Simulation summary

NbSi on amorphous HfSiO4 / r2SCAN with HSE06 band edges (remark: a learned potential made the glass; doubtful) / hole barrier: 4.54 eV
Ir(111) on LaAlO3(10−10) / r2SCAN+rVV10 with HSE06 band edges / electron barrier: 2.55 eV
P63/mmc Be(0001) on I41/amd YSi2(001), fit 2 / r2SCAN+rVV10 / work of separation: 1.87 J/m² / shortest distance across: 2.18 Å / contact potential: 0.844 eV
Bi2OS2(001)/HfSiO4(100) / r2SCAN+rVV10 with HSE06 band edges / valence offset (film less substrate): 3.32 eV / conduction offset (film less substrate): -3.03 eV
amorphous Ti0.8Nb0.2O2.1 on GaN / r2SCAN with hybrid band edges (remark: a learned potential made the glass) / hole barrier: 0.821 eV
In2Se3-up/MgPSe3 van der Waals heterostructure / r2SCAN+rVV10 / binding energy: 12.2 meV/Å² / spacing: 3.56 Å / interface dipole: 0.0902 eV
Au(111)/polar orthorhombic ZrO2(110) interface, fit 2 / r2SCAN+rVV10 with HSE06 band edges (remark: this method failed a lab check: a barrier's change between two metals on one substrate) / electron barrier: 2.57 eV / hole barrier: 2.93 eV; vs experiment: Au on ZrO2: Schottky barrier for electrons = 3.5 eV (ALD film on (100) Si, internal photoemission)
Sb2Te3(0001) on a MgCl2(0001) substrate / r2SCAN+rVV10 / work of separation: 0.182 J/m² / shortest distance across: 3.73 Å / interface dipole: 0.0961 eV
In0.125Ga0.875As/In0.625Al0.375P on In0.125Ga0.875As(001) / HSE06 with spin–orbit coupling / electron barrier from the first layer into the second: 0.550 eV / hole barrier from the first layer into the second: 0.648 eV / calculated first layer's gap: 1.05 eV / calculated second layer's gap: 2.25 eV
Rh(100)/Sr3Ti2O7(001) interface / r2SCAN+rVV10 with HSE06 band edges (remark: this method failed a lab check: a barrier's change between two metals on one substrate) / electron barrier: 0.661 eV / hole barrier: 2.79 eV
AuZn(100) on a SrO(100) substrate / r2SCAN+rVV10 / shortest distance across: 2.06 Å / interface dipole: 3.45 eV
Fd-3m Co3O4(110) on Pbam Bi2Al4O9(100) / r2SCAN+rVV10 / work of separation: 1.13 J/m² / shortest distance across: 1.87 Å / interface dipole: 0.763 eV
ScPtSb(100) on a MgSe(100) substrate / r2SCAN+rVV10 / work of separation: 0.993 J/m² / shortest distance across: 2.67 Å / interface dipole: 0.683 eV
BaAgSb(10-10) on a Mg3NF3(100) substrate / r2SCAN+rVV10 / work of separation: 0.556 J/m² / shortest distance across: 2.31 Å / interface dipole: 0.569 eV
PtTe2/ZrSeS van der Waals heterostructure / HSE06 with r2SCAN's spin-orbit shift (remark: unreliable, as it has next to no gap) / calculated lower sheet's gap: 1.38 eV / calculated upper sheet's gap: 0.646 eV
Ho(0001) on an Ir(111) substrate / r2SCAN+rVV10 / work of separation: 5.01 J/m² / shortest distance across: 2.54 Å / contact potential: -2.25 eV
CuAlTe2(001) on a NiBr2(0001) substrate / r2SCAN+rVV10 / work of separation: 0.123 J/m² / shortest distance across: 3.82 Å / interface dipole: -0.0208 eV
single-layer PtSe2 on an Ir(111) electrode / r2SCAN+rVV10 with HSE06 band edges (remark: this method failed a lab check: a barrier's change between two contacts, against spectra) / electron barrier: 1.14 eV / hole barrier: 0.597 eV
KrF2(112)/CuGaSe2(101) / r2SCAN+rVV10 with HSE06 band edges / valence offset (film less substrate): -2.23 eV / conduction offset (film less substrate): 1.05 eV
rhombohedral Al2O3(0001)/cubic GeTe(111) / r2SCAN+rVV10 with HSE06 band edges / valence offset (film less substrate): -3.64 eV / conduction offset (film less substrate): 4.27 eV
NbP(001) on a CdTe(100) substrate / r2SCAN+rVV10 / shortest distance across: 2.87 Å / interface dipole: 0.253 eV
P-6m2 NbN(10-10) on I41/amd ScVO4(110) / r2SCAN+rVV10 with HSE06 band edges (remark: this method failed a lab check: a barrier's change between two metals on one substrate) / electron barrier: 1.07 eV / hole barrier: 3.07 eV
Pt(110)/LuVO4(100) interface / r2SCAN+rVV10 with HSE06 band edges (remark: this method failed a lab check: a barrier's change between two metals on one substrate) / electron barrier: 0.896 eV / hole barrier: 3.53 eV
Rh(110) on a Sr3BiN(110) substrate / r2SCAN+rVV10 (remark: this method failed a lab check: work of separation) / work of separation: 2.25 J/m²